Task: estimate the r2SCAN meta-GGA result for cubic Laves phase LaRu2.
Answer: nearest neighbours (Ru–Ru) 2.72 Å and nearest neighbours (La–Ru) 3.19 Å

Q: What does r2SCAN+rVV10 give for RbBaSb (P63/mmc)?
A: The nearest neighbours (Ba–Sb) is 3.50 Å and the nearest neighbours (Rb–Rb) is 3.72 Å.

Q: What does r2SCAN meta-GGA give for InV9S12 (R-3)?
A: The nearest neighbours (V–S) is 2.37 Å and the nearest neighbours (In–S) is 3.21 Å.

Task: estimate the r2SCAN meta-GGA result for ordered Ba1.5Ca0.5Ag (C2/m).
Answer: nearest neighbours (Ag–Ag) 2.91 Å, nearest neighbours (Ca–Ag) 3.21 Å and nearest neighbours (Ba–Ag) 3.36 Å

Task: estimate the r2SCAN meta-GGA result for Fe2Pt3Au (P4/mmm).
Answer: nearest neighbours (Fe–Pt) 2.63 Å and nearest neighbours (Au–Au) 2.77 Å

Task: estimate the r2SCAN+rVV10 result for C2H5N3O4S2 (P212121).
Answer: nearest neighbours (H–O) 1.01 Å, nearest neighbours (H–N) 1.02 Å, nearest neighbours (C–H) 1.08 Å, nearest neighbours (C–N) 1.29 Å, nearest neighbours (O–S) 1.45 Å and nearest neighbours (C–S) 1.73 Å

Q: What does r2SCAN meta-GGA give for PdAu6Al (Amm2)?
A: The nearest neighbours (Pd–Al) is 2.61 Å, the nearest neighbours (Au–Al) is 2.77 Å, the nearest neighbours (Pd–Au) is 2.81 Å and the nearest neighbours (Au–Au) is 2.83 Å.

Q: What does r2SCAN meta-GGA give for AgZnGa2 (P4/mmm)?
A: The nearest neighbours (Ag–Zn) is 2.84 Å and the nearest neighbours (Ga–Ga) is 2.84 Å.